formula; space group; functional; remark; V/N [Å3/atom]
Hg4BeSe3Te2; No. 44; r2SCAN; -; 29.1
Zr3Hf2YN6; No. 12; r2SCAN+D3(BJ); -; 12.1
AlGaMgSe2TeS; No. 1; LDA; -; 24.9
BiMgO3; No. 148; r2SCAN+D3(BJ)-ATM; -; 13.4
Rh2CeGe2; No. 139; PBEsol; -; 17.5
Ni4Co3Fe2; No. 12; SevenNet-l3i5 (machine-learned potential); doubtful: it relaxed to a cell whose proportions differ from the given one's by over 8%; 10.8
PtZn8; I4/mmm; HSE06; -; 14.5
MnBaAs2O8; No. 12; PET-OMat-S (machine-learned potential); not the ground state; 14.8